{"formula": "8H-ZnS", "sg": "P6₃mc, #186", "case": "neutral Zn vacancy (V_Zn) (site 2 of 4), cell size N_atoms = 48", "xc": "DFT (PBEsol)", "remark": "doubtful: the moment doesn't fit the electron count, so bands are partly filled on this k-mesh", "M_tot per cell [Bohr magnetons]": 0.819, "highest spin moment of any atom [Bohr magnetons]": 0.089}
{"formula": "ScInN2", "sg": "P2/m", "case": "C substituting for N (site 3 of 4), 1 in 12", "xc": "DFT (PBEsol)", "remark": "doubtful", "M_tot per cell [Bohr magnetons]": 0.130, "highest spin moment of any atom [Bohr magnetons]": 0.043}
{"formula": "MnNiF₄", "sg": "Cmmm, #65", "case": "Ga-for-Ni substitution (Ga_Ni), site fraction 1/4", "xc": "DFT (PBEsol)", "M_tot per cell [Bohr magnetons]": 15, "highest spin moment of any atom [Bohr magnetons]": 4.106}
{"formula": "Zn₄SSe₂Te", "sg": "Pmm2, #25", "case": "As-for-Te substitution (As_Te), site fraction 1/4", "xc": "DFT (PBEsol)", "remark": "doubtful", "M_tot per cell [Bohr magnetons]": 0.256, "highest spin moment of any atom [Bohr magnetons]": 0.039}
{"formula": "Mo₂SeTe₃", "sg": "P3m1, #156", "case": "neutral Se vacancy (V_Se), cell size N_atoms = 24", "xc": "vdW-DF-cx", "remark": "doubtful", "M_tot per cell [Bohr magnetons]": 0.119, "highest spin moment of any atom [Bohr magnetons]": 0.040}
{"formula": "MgZnO₂", "sg": "R3̄m, #166", "case": "Li-for-Mg substitution (Li_Mg), site fraction 1/7", "xc": "DFT (PBEsol)", "remark": "doubtful: the moment doesn't fit the electron count, so bands are partly filled on this k-mesh", "M_tot per cell [Bohr magnetons]": 0.657, "highest spin moment of any atom [Bohr magnetons]": 0.051}
{"formula": "SrAu₂O₄", "sg": "I4₁/a, #88", "case": "neutral Au vacancy (V_Au), cell size N_atoms = 28", "xc": "optB88-vdW", "M_tot per cell [Bohr magnetons]": 2.997, "highest spin moment of any atom [Bohr magnetons]": 0.400}
{"formula": "willemite-II Si₃N₄", "sg": "I4̄3d, #220", "case": "neutral N vacancy (V_N), cell size N_atoms = 28", "xc": "DFT (PBEsol)", "M_tot per cell [Bohr magnetons]": 0.999, "highest spin moment of any atom [Bohr magnetons]": 0.092}
{"formula": "Sc₂InAlO₆", "sg": "R3, #146", "case": "neutral In vacancy (V_In), cell size N_atoms = 40", "xc": "r²SCAN+D3(BJ)-ATM", "M_tot per cell [Bohr magnetons]": 3, "highest spin moment of any atom [Bohr magnetons]": 0.571}
{"formula": "NaLaTi₂O₆", "sg": "I4̄2m, #121", "case": "Ca-for-Na substitution (Ca_Na), site fraction 1/4", "xc": "TPSS", "remark": "doubtful", "M_tot per cell [Bohr magnetons]": 0.003, "highest spin moment of any atom [Bohr magnetons]": 0.000}
{"formula": "Mg2Cd2STe3", "sg": "Pmm2", "case": "In substituting for Cd (next to 4 Te), 1 in 8", "xc": "DFT (PBEsol)", "remark": "doubtful", "M_tot per cell [Bohr magnetons]": 0.496, "highest spin moment of any atom [Bohr magnetons]": 0.112}
{"formula": "Zn₂Cd₃S₄Te", "sg": "I4̄m2, #119", "case": "neutral Cd vacancy (V_Cd) (next to 4 S), cell size N_atoms = 30", "xc": "DFT (PBE)", "remark": "doubtful", "M_tot per cell [Bohr magnetons]": 0.000}
{"formula": "GeSi₃", "sg": "P3m1, #156", "case": "P-for-Si substitution (P_Si) (site 6 of 9), 11.1% P doping", "xc": "optB86b-vdW", "remark": "doubtful", "M_tot per cell [Bohr magnetons]": 0.145, "highest spin moment of any atom [Bohr magnetons]": 0.020}
{"formula": "SrCa2F6", "sg": "I4/mmm", "case": "In substituting for Ca, 10% In", "xc": "DFT (PBE)", "M_tot per cell [Bohr magnetons]": 1, "highest spin moment of any atom [Bohr magnetons]": 0.288}
{"formula": "ScYSi₂O₇", "sg": "C2, #5", "case": "neutral Si vacancy (V_Si), cell size N_atoms = 33", "xc": "r2SCAN meta-GGA", "M_tot per cell [Bohr magnetons]": 4, "highest spin moment of any atom [Bohr magnetons]": 1.016}
{"formula": "ZrSnS₄", "sg": "P3̄m1, #164", "case": "vanadium-for-Zr substitution, site fraction 1/4", "xc": "DFT-LDA", "M_tot per cell [Bohr magnetons]": 1, "highest spin moment of any atom [Bohr magnetons]": 1.001}